a shorted capacitor of polar (Pca21) Hf0.5Zr0.5O2 (111) between Rh(111) electrodes, 6 cation planes thick, ordered alloy, fcc Rh strained to fit the film, abrupt single-domain model, polarization counted from cubic fluorite, with 1 O removed for each outermost cation at its top interface, polarized away from the top interface, at the interface that the polarization points away from; r2SCAN+rVV10 (remark: not checked against measurements); density of atomic contacts across the interface between film-side Zr and electrode-side Rh: 19.9 per nm²; closest Zr(film)···Rh(electrode) contact: 2.51 Å; average Zr(film)–Rh(electrode) contact distance: 3.08 Å